Computed values

gas-phase silylation Rh(cod)Cp + SiH4 → Rh(SiH3)(cod) + CpH, cod: 1,5-cyclooctadiene; transition-state theory with Eckart tunneling on ωB97M-V//ωB97X-D3(BJ) (remark: not checked against measurements; one step's saddle wasn't found in DFT); log10 P$_{rxn}$ (per collision, T = 100 °C, high-pressure limit) -24.4; log10 P$_{rxn}$ (per collision, T = 200 °C, high-pressure limit) -20.1; log10 P$_{rxn}$ (per collision, T = 300 °C, high-pressure limit) -17.2; log10 P$_{rxn}$ (per collision, T = 400 °C, high-pressure limit) -15.1
gas-phase reaction MoO2Br2 + cyclo[NHSiH2NHSiH2] → MoO2(NHSiH2NHSiH2Br)Br, second reactant: a molecular model of a silazane ring of two Si; surface modeled: silicon nitride; transition-state theory with Eckart tunneling on ωB97M-V//ωB97X-D3(BJ) (remark: not checked against measurements; a structure keeps a stray imaginary mode; overstated, as the saddle lies below the reactants); log10 P$_{rxn}$ (per collision, T = 100 °C, high-pressure limit) -6.1; log10 P$_{rxn}$ (per collision, T = 200 °C, high-pressure limit) -6.2; log10 P$_{rxn}$ (per collision, T = 300 °C, high-pressure limit) -6.2; log10 P$_{rxn}$ (per collision, T = 400 °C, high-pressure limit) -6.2
the gas-phase protolysis Pt(CH3)2(cod) + CH3OH → Pt(CH3O)(CH3)(cod) + CH4, cod: 1,5-cyclooctadiene; transition-state theory with Eckart tunneling on ωB97M-V//ωB97X-D3(BJ) (remark: this method missed its lab check on rates); log10 P$_{rxn}$ (per collision, T = 100 °C, high-pressure limit) -23.0; log10 P$_{rxn}$ (per collision, T = 200 °C, high-pressure limit) -19.5; log10 P$_{rxn}$ (per collision, T = 300 °C, high-pressure limit) -17.1; log10 P$_{rxn}$ (per collision, T = 400 °C, high-pressure limit) -15.4
clean (0001) facet of Ru, reaction Al(iBu)3 → AlC4H9* + C4H9* + C4H9* (in which further bonds part too; Al(iBu)3 = triisobutylaluminium), surface cell area 1.57 nm², p = 10 Pa; transition-state theory on rev-vdW-DF2//r²SCAN+rVV10 (remark: this method missed its lab check on sticking probabilities; an upper limit; no saddle was found); lg of the reactive collision probability at the surface at 250 °C 0.0
gas-phase addition of SiH$_{4}$ to MoO$_{2}$I$_{2}$ to form Mo(SiH$_{3}$O)(OH)I$_{2}$; transition-state theory with Eckart tunneling on ωB97M-V//ωB97X-D3(BJ) (remark: not checked against measurements; needs a change of spin, so may be far slower; may be far slower at low pressure; a path in another spin may be far faster); log10 of the singlet-channel reaction efficiency k/k$_{coll}$ at 100 °C in the high-pressure limit -29.8; log10 of the singlet-channel reaction efficiency k/k$_{coll}$ at 200 °C in the high-pressure limit -24.6; log10 of the singlet-channel reaction efficiency k/k$_{coll}$ at 300 °C in the high-pressure limit -21.1; log10 of the singlet-channel reaction efficiency k/k$_{coll}$ at 400 °C in the high-pressure limit -18.6
homogeneous gas reaction SnCl$_{4}$ + SiF$_{2}$ → Sn(SiClF$_{2}$)Cl$_{3}$ (bond insertion); transition-state theory with Eckart tunneling on ωB97M-V//ωB97X-D3(BJ) (remark: this method missed its lab check on rates; may be far slower at low pressure); log10 P$_{rxn}$ (per collision, T = 100 °C, high-pressure limit) -7.2; log10 P$_{rxn}$ (per collision, T = 200 °C, high-pressure limit) -6.7; log10 P$_{rxn}$ (per collision, T = 300 °C, high-pressure limit) -6.4; log10 P$_{rxn}$ (per collision, T = 400 °C, high-pressure limit) -6.1
amorphous Al$_{2}$O$_{3}$ film surface with an areal OH density of 7.2/nm², reaction [C2H3O2]* + Mo(C6H6)2 → [C2H3O2]Mo(C6H6)* + C6H6 at a full inhibitor layer of acetic acid (bound by AcOH + OH* → C2H3O2* + H2O; 5.4 per nm²), less one molecule per cell,, surface cell area 1.11 nm², p = 10 Pa; transition-state theory on rev-vdW-DF2//r²SCAN+rVV10 (remark: not checked against measurements; a lower path may exist; a structure isn't fully relaxed; from a constrained structure, not a true saddle; one patch of a glass that a learned potential made; the constraint may raise the top; the reference layer relaxed to a lower form; the slab has a lower form; the true top may be higher; with estimated vibrations); lg of the reactive collision probability at the surface at 250 °C -22.4
gas-phase oxidative addition of NH$_{3}$ to Rh(acac) giving RhH(acac)(NH$_{2}$), acac: acetylacetonate; transition-state theory with Eckart tunneling on ωB97M-V//ωB97X-D3(BJ) (remark: this method missed its lab check on rates; a ground state's spin is unsure; needs a change of spin, so may be far slower; may be far slower at low pressure); log10 of the singlet-channel reaction efficiency k/k$_{coll}$ at 100 °C in the high-pressure limit -5.8; log10 of the singlet-channel reaction efficiency k/k$_{coll}$ at 200 °C in the high-pressure limit -5.6; log10 of the singlet-channel reaction efficiency k/k$_{coll}$ at 300 °C in the high-pressure limit -5.5; log10 of the singlet-channel reaction efficiency k/k$_{coll}$ at 400 °C in the high-pressure limit -5.3
clean (110) facet of Mo, reaction MoCl5 → MoCl4* + Cl*, surface cell area 1.12 nm², p = 10 Pa; transition-state theory on r²SCAN+rVV10 (remark: this method missed its lab check on sticking probabilities; a lower, reacted state exists; an upper limit; no saddle was found); lg of the reactive collision probability at the surface at 250 °C 0.0
the gas-phase protolysis SiCl(CH3)3 + HCl → SiCl2(CH3)2 + CH4; transition-state theory with Eckart tunneling on ωB97M-V//ωB97X-D3(BJ) (remark: this method missed its lab check on rates); log10 P$_{rxn}$ (per collision, T = 100 °C, high-pressure limit) -25.6; log10 P$_{rxn}$ (per collision, T = 200 °C, high-pressure limit) -21.1; log10 P$_{rxn}$ (per collision, T = 300 °C, high-pressure limit) -18.1; log10 P$_{rxn}$ (per collision, T = 400 °C, high-pressure limit) -16.0
the gas-phase reaction SiCl(CH3)3 + Si(O)(OSiH3)3 → SiCl(CH2)(CH3)2 + Si(OH)(OSiH3)3, second reactant: a molecular model of a non-bridging oxygen, which is an Si-O radical; surface modeled: silica; transition-state theory with Eckart tunneling on ωB97M-V//ωB97X-D3(BJ) (remark: not checked against measurements; overstated, as the saddle lies below the reactants); log10 P$_{rxn}$ (per collision, T = 100 °C, high-pressure limit) -5.6; log10 P$_{rxn}$ (per collision, T = 200 °C, high-pressure limit) -6.0; log10 P$_{rxn}$ (per collision, T = 300 °C, high-pressure limit) -6.2; log10 P$_{rxn}$ (per collision, T = 400 °C, high-pressure limit) -6.3
amorphous TiO$_{2}$ film surface with an areal OH density of 4.1/nm², reaction [C6H6N]* + Ti(NMe2)4 → NMe2* + [C6H6N]Ti(NMe2)3 (Ti(NMe2)4 = tetrakis(dimethylamido)titanium) at a full inhibitor layer of aniline (bound by aniline + OH* → C6H6N* + H2O; 2.7 per nm²), less one molecule per cell,, surface cell area 1.46 nm², p = 10 Pa; transition-state theory on optB88-vdW//r²SCAN+rVV10 (remark: not checked against measurements; no saddle was found; one patch of a glass that a learned potential made; the products lie above the transition state; with estimated vibrations); lg of the reactive collision probability at the surface at 250 °C -1.4
gas-phase ligand exchange Ni(CH2CHCH2)Cp + SiH3N(CH3)2 → Ni(N(CH3)2)Cp + SiH3CH2CHCH2; transition-state theory with Eckart tunneling on ωB97M-V//ωB97X-D3(BJ) (remark: not checked against measurements; needs a change of spin, so may be far slower); log_10 P$_{rxn}$ per collision (triplet PES, T = 100 °C, high-pressure limit) -21.6; log_10 P$_{rxn}$ per collision (triplet PES, T = 200 °C, high-pressure limit) -18.4; log_10 P$_{rxn}$ per collision (triplet PES, T = 300 °C, high-pressure limit) -16.2; log_10 P$_{rxn}$ per collision (triplet PES, T = 400 °C, high-pressure limit) -14.7
HfO$_{2}$ (amorphous, bare surface), reaction MoCl5 → MoCl4* + Cl*, surface cell area 1.19 nm², p = 10 Pa; transition-state theory on optB88-vdW//r²SCAN+rVV10 (remark: r2SCAN+rVV10 missed its lab check on sticking probabilities; an upper limit; no saddle was found; one patch of a glass that a learned potential made); lg of the reactive collision probability at the surface at 250 °C 0.0
SiOCH, modeled as methylated amorphous SiO$_{2}$ with 2.8 Si-CH$_{3}$ and 1.4 OH per nm², reaction O-H* + Ta(NtBu)(NMe2)3 → O-Ta(NtBu)(NMe2)2* + HNMe2 (Ta(NtBu)(NMe2)3 = (tert-butylimido)tris(dimethylamido)tantalum), surface cell area 1.45 nm², p = 10 Pa; transition-state theory on r²SCAN+rVV10 (remark: this method missed its lab check on sticking probabilities; an upper limit; no saddle was found; one patch of a glass that a learned potential made; the slab may have a lower form); lg of the reactive collision probability at the surface at 250 °C 0.0
the gas-phase ligand exchange Si(CH3)3(N(CH3)2) + AlH3 → SiH(CH3)3 + AlH2(N(CH3)2); transition-state theory with Eckart tunneling on ωB97M-V//ωB97X-D3(BJ) (remark: not checked against measurements; overstated, as the saddle lies below the reactants); log10 P$_{rxn}$ (per collision, T = 100 °C, high-pressure limit) -4.4; log10 P$_{rxn}$ (per collision, T = 200 °C, high-pressure limit) -4.7; log10 P$_{rxn}$ (per collision, T = 300 °C, high-pressure limit) -4.9; log10 P$_{rxn}$ (per collision, T = 400 °C, high-pressure limit) -5.0
Cu$_{2}$O(100) with bridging OH at an areal density of 5.6/nm², standing in for copper's native oxide, reaction C3H9OSi* + H2O → C3H10OSi + OH* at a full inhibitor layer of (dimethylamino)trimethylsilane (bound by SiMe3(NMe2) + H* → SiC3H9* + C2H7N; 2.8 per nm²), surface cell area 1.43 nm², p = 10 Pa; transition-state theory on optB88-vdW//r²SCAN+rVV10 (remark: r2SCAN+rVV10 missed its lab check on layers' densities and losses; no saddle was found); lg of the reactive collision probability at the surface at 250 °C -7.2
clean (110) facet of W, reaction SiH2I2 → SiH2I* + I* at a full inhibitor layer of aniline (bound by aniline → C6H6N* + ½ H2; 2.0 per nm²), less one molecule per cell,, surface cell area 1.48 nm², p = 10 Pa; transition-state theory on rev-vdW-DF2//r²SCAN+rVV10 (remark: not checked against measurements; an upper limit; with estimated vibrations); lg of the reactive collision probability at the surface at 400 °C 0.0
the gas-phase protolysis MoCp(CO)2(NO) + CH3OH → Mo(CH3O)(CO)2(NO) + CpH; transition-state theory with Eckart tunneling on ωB97M-V//ωB97X-D3(BJ) (remark: this method missed its lab check on rates); log10 P$_{rxn}$ (per collision, T = 100 °C, high-pressure limit) -24.3; log10 P$_{rxn}$ (per collision, T = 200 °C, high-pressure limit) -20.4; log10 P$_{rxn}$ (per collision, T = 300 °C, high-pressure limit) -17.7; log10 P$_{rxn}$ (per collision, T = 400 °C, high-pressure limit) -15.9
TiN(111) ending in a complete oxygen layer at the would-be nitrogen sites, with every third O atom bonded to H, reaction O-H* + HfCp(NMe2)3 → O-Hf(C5H5)(NMe2)2* + HNMe2 (with further changes of bonds; HfCp(NMe2)3 = (cyclopentadienyl)tris(dimethylamido)hafnium), surface cell area 0.93 nm², p = 10 Pa; transition-state theory on optB88-vdW//r²SCAN+rVV10 (remark: r2SCAN+rVV10 missed its lab check on sticking probabilities; an upper limit; no saddle was found); lg of the reactive collision probability at the surface at 250 °C 0.0
gas-phase reaction Al(CH3)3 + Si(OH)(OSiH3)3 → Al(CH3)2(OH) + Si(CH3)(OSiH3)3, second reactant: a molecular model of a lone silanol; surface modeled: silica; transition-state theory with Eckart tunneling on ωB97M-V//ωB97X-D3(BJ) (remark: not checked against measurements); log10 P$_{rxn}$ (per collision, T = 100 °C, high-pressure limit) -10.3; log10 P$_{rxn}$ (per collision, T = 200 °C, high-pressure limit) -9.7; log10 P$_{rxn}$ (per collision, T = 300 °C, high-pressure limit) -9.2; log10 P$_{rxn}$ (per collision, T = 400 °C, high-pressure limit) -8.9
gas-phase abstraction pathway from ZrF$_{4}$ + CH$_{3}$ to ZrF$_{3}$ + CH$_{3}$F; transition-state theory with Eckart tunneling on ωB97M-V//ωB97X-D3(BJ) (remark: not checked against measurements); log10 P$_{rxn}$ (per collision, T = 100 °C, high-pressure limit) -30.8; log10 P$_{rxn}$ (per collision, T = 200 °C, high-pressure limit) -25.0; log10 P$_{rxn}$ (per collision, T = 300 °C, high-pressure limit) -21.1; log10 P$_{rxn}$ (per collision, T = 400 °C, high-pressure limit) -18.4
clean (111) facet of Ir, reaction RuO4 → RuO3* + O*, surface cell area 1.02 nm², p = 10 Pa; transition-state theory on r²SCAN+rVV10 (remark: this method missed its lab check on sticking probabilities; a higher saddle may lie on the way; a lower, reacted state exists; an upper limit; no saddle was found); lg of the reactive collision probability at the surface at 250 °C 0.0
amorphous Si3N4 with 4.3 NH2 and 4.3 NH per nm², reaction N-H* + HfI4 → N-HfI3* + HI, 1.16 nm² cell, gas at 10 Pa; transition-state theory on r²SCAN+rVV10 (remark: this method missed its lab check on sticking probabilities; its edge-sharing tetrahedra may be unusually reactive; one patch of a glass that a learned potential made; the slab has a lower form); lg of the reactive collision probability at the surface at 250 °C 0.0
bimolecular gas-phase exchange MoOF$_{4}$ + SiH(CH$_{3}$)$_{3}$ → MoH(O)F$_{3}$ + SiF(CH$_{3}$)$_{3}$; transition-state theory with Eckart tunneling on ωB97M-V//ωB97X-D3(BJ) (remark: not checked against measurements; part of the path wasn't followed, so the barrier may be higher); log10 P$_{rxn}$ (per collision, T = 100 °C, high-pressure limit) -13.6; log10 P$_{rxn}$ (per collision, T = 200 °C, high-pressure limit) -11.9; log10 P$_{rxn}$ (per collision, T = 300 °C, high-pressure limit) -10.8; log10 P$_{rxn}$ (per collision, T = 400 °C, high-pressure limit) -10.0
gas-phase reaction Si(CH3)3(NHSi(CH3)3) + cyclo[NHSiH2NHSiH2] → Si(CH3)3(cyclo[NSiH2NHSiH2]) + Si(CH3)3(NH2), second reactant: a molecular model of a silazane ring of two Si; surface modeled: silicon nitride; transition-state theory with Eckart tunneling on ωB97M-V//ωB97X-D3(BJ) (remark: not checked against measurements; a structure keeps a stray imaginary mode); log10 P$_{rxn}$ (per collision, T = 100 °C, high-pressure limit) -27.0; log10 P$_{rxn}$ (per collision, T = 200 °C, high-pressure limit) -22.8; log10 P$_{rxn}$ (per collision, T = 300 °C, high-pressure limit) -20.1; log10 P$_{rxn}$ (per collision, T = 400 °C, high-pressure limit) -18.1
gas-phase reaction Si(CH3)3(NHSi(CH3)3) + Si(O)(OSiH3)3 → Si(CH2)(CH3)2(NHSi(CH3)3) + Si(OH)(OSiH3)3, second reactant: a molecular model of a non-bridging oxygen, which is an Si-O radical; surface modeled: silica; transition-state theory with Eckart tunneling on ωB97M-V//ωB97X-D3(BJ) (remark: not checked against measurements; overstated, as the saddle lies below the reactants); log10 P$_{rxn}$ (per collision, T = 100 °C, high-pressure limit) -5.1; log10 P$_{rxn}$ (per collision, T = 200 °C, high-pressure limit) -5.8; log10 P$_{rxn}$ (per collision, T = 300 °C, high-pressure limit) -6.3; log10 P$_{rxn}$ (per collision, T = 400 °C, high-pressure limit) -6.6
gas-phase reaction HN(CH3)2 + SiF(OSiH3)3 → HF + Si(OSiH3)3(N(CH3)2), second reactant: a molecular model of a fluoride; surface modeled: silica; transition-state theory with Eckart tunneling on ωB97M-V//ωB97X-D3(BJ) (remark: not checked against measurements); log10 P$_{rxn}$ (per collision, T = 100 °C, high-pressure limit) -14.8; log10 P$_{rxn}$ (per collision, T = 200 °C, high-pressure limit) -13.1; log10 P$_{rxn}$ (per collision, T = 300 °C, high-pressure limit) -12.0; log10 P$_{rxn}$ (per collision, T = 400 °C, high-pressure limit) -11.1
the gas-phase ligand exchange MoCl4 + Si2H6 → MoHCl3 + SiH3SiH2Cl; transition-state theory with Eckart tunneling on ωB97M-V//ωB97X-D3(BJ) (remark: not checked against measurements); log10 P$_{rxn}$ (per collision, T = 100 °C, high-pressure limit) -17.4; log10 P$_{rxn}$ (per collision, T = 200 °C, high-pressure limit) -14.7; log10 P$_{rxn}$ (per collision, T = 300 °C, high-pressure limit) -13.0; log10 P$_{rxn}$ (per collision, T = 400 °C, high-pressure limit) -11.7
gas-phase reaction CoCp(CO) + B(OH)(OSiH3)2 → CoH(OB(OSiH3)2)Cp(CO), second reactant: a molecular model of boron's hydroxyl; surface modeled: silica; transition-state theory with Eckart tunneling on ωB97M-V//ωB97X-D3(BJ) (remark: not checked against measurements; needs a change of spin, so may be far slower); log10 of the singlet-channel reaction efficiency k/k$_{coll}$ at 100 °C in the high-pressure limit -20.1; log10 of the singlet-channel reaction efficiency k/k$_{coll}$ at 200 °C in the high-pressure limit -17.5; log10 of the singlet-channel reaction efficiency k/k$_{coll}$ at 300 °C in the high-pressure limit -15.7; log10 of the singlet-channel reaction efficiency k/k$_{coll}$ at 400 °C in the high-pressure limit -14.4
gas-phase reaction HfCpCl3 + SiH(NH2)3 → HfHCpCl2 + SiCl(NH2)3, second reactant: a molecular model of a hydride on nitride; surface modeled: silicon nitride; transition-state theory with Eckart tunneling on ωB97M-V//ωB97X-D3(BJ) (remark: not checked against measurements; another of the model's groups binds in the highest saddle, which may lie too low); log10 P$_{rxn}$ (per collision, T = 100 °C, high-pressure limit) -10.2; log10 P$_{rxn}$ (per collision, T = 200 °C, high-pressure limit) -9.2; log10 P$_{rxn}$ (per collision, T = 300 °C, high-pressure limit) -8.9; log10 P$_{rxn}$ (per collision, T = 400 °C, high-pressure limit) -8.7
reaction of SiH$_{2}$I$_{2}$ with HCl to form SiHClI$_{2}$ and H$_{2}$ in the gas phase; transition-state theory with Eckart tunneling on ωB97M-V//ωB97X-D3(BJ) (remark: this method missed its lab check on rates); log10 P$_{rxn}$ (per collision, T = 100 °C, high-pressure limit) -25.7; log10 P$_{rxn}$ (per collision, T = 200 °C, high-pressure limit) -21.0; log10 P$_{rxn}$ (per collision, T = 300 °C, high-pressure limit) -18.0; log10 P$_{rxn}$ (per collision, T = 400 °C, high-pressure limit) -15.8